Computed values

Cs7InAs8S16 (space group P1)
functional: r²SCAN+rVV10
volumetric mass density: 3.74 g cm⁻³
formation energy with respect to competing phases: 48 meV per atom
E_coh: 3.30 eV atom⁻¹

La2RhCu2 (space group Cmcm)
functional: r2SCAN
volumetric mass density: 7.67 g cm⁻³
formation energy with respect to competing phases: 16 meV per atom
E_coh: 4.64 eV atom⁻¹
density of states at the Fermi level: 0.57 per eV per atom

barium lanthanum nickel oxide BaLa2NiO5 (space group P-421m)
functional: r²SCAN+U+rVV10
volumetric mass density: 6.75 g cm⁻³

Ge2TeS3 (space group Cmm2)
functional: r²SCAN+rVV10
volumetric mass density: 3.98 g cm⁻³
formation energy with respect to competing phases: 70 meV per atom
E_coh: 3.53 eV atom⁻¹